DFT results

Compound & Symmetry & System & Functional & Remark & Result \\
\hline
TaV$_2$SiC$_4$ & P3m1 & - & PBEsol & - & energy of formation 0.08 eV/atom \\
Ru & - & +1.5% uniaxial strain along [0001] & GFN1-xTB (tight binding) & - & energy relative to the unstrained cell 4.278 meV/atom; uniaxial stress, positive in tension 5.937 GPa \\
Au$_2$Al$_2$SSe$_3$ & C2 & - & r2SCAN & - & mean electron mass 0.34 m_e \\
inverse perovskite Sr$_3$PbO & - & - & r2SCAN & without LO-TO splitting & top optical phonon 244 cm-1 \\
KBa2AgBr6 & R3 & - & DD-RSH-CAM & - & theoretical band gap 6.44 eV \\
AgSc$_4$Zr & P4/mmm & on the lattice of MgSc4Zr & PBEsol & - & resistivity from phonons at 300 K (in the basal plane) 74.21 μΩ cm; resistivity from phonons at 300 K (along c) 162.3 μΩ cm; electron-phonon coupling constant λ 0.744; electrons' mean free path at 300 K 1.847 nm \\
CuGa3P2S2 & P-4m2 & on the lattice of CuIn3P2S2 & HSE06 & - & theoretical band gap 0.92 eV \\
MgNi$_2$In & P4/mmm & - & r2SCAN+SOC & - & density of states within about 0.2 eV of the Fermi level 0.593 states/eV per atom; mean Fermi velocity 4.887 10⁵ m/s \\
Mg$_6$LaSc & P4/mmm & - & PBEsol & - & energy of formation -0.06 eV/atom \\
ordered Mg$_{0.2}$Zn$_{0.8}$S & R3m & - & PBEsol & - & theoretical band gap 2.16 eV \\
GaAl$_4$As$_2$Sb$_3$ & I-4m2 & - & PBE0 & - & theoretical band gap 2.22 eV \\
KCuO & I4/mmm & -3% biaxial strain in the (001) plane & PBEsol & - & theoretical band gap 1.28 eV \\
Cu$_3$AsS$_4$ & P-43m & - & PET-OMAD-S (machine-learned potential) & - & lowest optical phonon at the zone centre (negative if imaginary) 73.62 cm⁻¹ \\
In5N4P & R3m & -2.25% uniaxial strain along [0001] & optB88-vdW & - & density of states within about 0.2 eV of the Fermi level 0.069 states/eV per atom \\
Ti3Si & Cmcm & - & r2SCAN & - & energy of formation -0.49 eV/atom \\
BeMgZn$_2$Te$_4$ & P-42m & - & PBEsol+U+D3(BJ)-ATM & - & mean electron mass 0.17 m_e \\
MgMnO$_3$ & R-3 & - & PBEsol+DMFT & not the ground state & largest lasting moment of a d shell in the paramagnet 2.959 μB; largest instantaneous moment of a d shell 3.158 μB \\
RbCl$_2$ & C2/m & on the lattice of CsCl2 & PBEsol & - & lowest optical phonon at the zone centre (negative if imaginary) 22.32 cm⁻¹ \\
La$_2$SeO$_5$ & Aem2 & - & rVV10 & - & lowest optical phonon at the zone centre (negative if imaginary) -44.73 cm⁻¹ \\
Ge$_2$BiSbS$_5$ & Cm & - & PBEsol & - & theoretical smallest direct gap 0.302 eV \\
SrBi$_2$S$_4$ & R-3m & - & RPA@r2SCAN & - & energy of formation -1.04 eV/atom \\
BeMg$_3$O$_4$ & I-42m & - & PBEsol & - & bulk modulus 138 GPa \\
Ba$_2$CoAl & R3m & - & vdW-DF-cx & - & density of states within about 0.2 eV of the Fermi level 0.966 states/eV per atom; mean Fermi velocity 2.362 10⁵ m/s \\
Zr$_2$AuP & Amm2 & - & PBEsol & - & density of states within about 0.2 eV of the Fermi level 0.694 states/eV per atom; mean Fermi velocity 3.372 10⁵ m/s; shear modulus (Hill average) 60.19 GPa; Young's modulus (Hill average) 160.0 GPa; Drude plasma energy (mean over directions) 3.817 eV; resistivity times mean free path, ρλ (mean over directions) 14.12 10⁻¹⁶ Ω m² \\
Al$_2$NP & Pmn2$_1$ & +3% biaxial strain in the (001) plane & rMS-RPBEl & - & theoretical band gap 0.46 eV \\
CdZn$_4$SeTe$_4$ & R3m & -1.2% biaxial strain in the (10-10) plane & PET-MAD-S 1.6 (machine-learned potential) & - & lowest optical phonon at the zone centre (negative if imaginary) 25.91 cm⁻¹ \\
RhCo$_4$ & R-3m & - & PBEsol & - & lowest optical phonon at the zone centre (negative if imaginary) 87.60 cm⁻¹ \\
La6Al3GaGe2 & C2 & - & PET-MAD-S 1.6 (machine-learned potential) & - & bulk modulus 53 GPa \\
ordered Nb$_{0.25}$Ta$_{0.75}$ & Immm & at 8 GPa & rSCAN & - & volume 17.4 Å³/atom \\
CGe$_2$Si$_2$ & R3m & - & r2SCAN+rVV10 & - & volume 16.7 Å³/atom \\
VNi$_2$Zn & P4/mmm & - & r2SCAN & - & lowest optical phonon at the zone centre (negative if imaginary) 151.7 cm⁻¹ \\
Ge$_5$Si$_2$C & Cmm2 & at 4 GPa & PET-OMat-S (machine-learned potential) & - & lowest optical phonon at the zone centre (negative if imaginary) 80.91 cm⁻¹ \\